DFT results

At the DFT-LDA level, CuZr2Hf in #123 shows a bulk modulus of 130 GPa.
At the r2SCAN meta-GGA level, ZnPtTaLi in #216 shows a bulk modulus of 173 GPa.
According to r2SCAN meta-GGA, Au4Ag2Cd3 in C2/m has a bulk modulus of 100 GPa.
According to GGA-PBEsol, ordered In0.2Al0.8N in #44 has a bulk modulus of 186 GPa.
According to r2SCAN meta-GGA, PdMoTi2 in #123 has a bulk modulus of 173 GPa.
At the GGA-PBEsol level, BaPdPb3 in I4mm shows a bulk modulus of 54 GPa.
At the MACE-MPA-0 (machine-learned potential) level, TiGeSi2O8 in #6 shows a bulk modulus of 233 GPa.
At the PET-MAD-S 1.6 (machine-learned potential) level, BiSrCsBr6 in #163 shows a bulk modulus of 10 GPa.
According to PET-OMat-S (machine-learned potential), ThMn12-type Fe12La has a bulk modulus of 79 GPa.
According to PET-OMat-S+D3(BJ) (machine-learned potential), As2TeSeBr2 in #6 has a bulk modulus of 22 GPa.
At the GGA-PBEsol level, chalcopyrite copper indium sulfide in #122 shows a bulk modulus of 76 GPa. Experiment gives CuInS2 (I-42d) a bulk modulus of 71.1 GPa (chalcopyrite).
According to PET-OMat-S (machine-learned potential), AuPt2La6 in #162 has a bulk modulus of 39 GPa.
According to PET-OMAD-S (machine-learned potential), Pt7Y in #225 has a bulk modulus of 211 GPa.
According to SevenNet-l3i5 (machine-learned potential), Sc2MgSiSe6 in #148 has a bulk modulus of 51 GPa.
According to GGA-PBEsol, V5RuSi2 in P-4m2 has a bulk modulus of 231 GPa.
According to HSE06 hybrid DFT, Ba5As2OTe in #123 (on the lattice of Ba5Sb2OTe) has a bulk modulus of 27 GPa.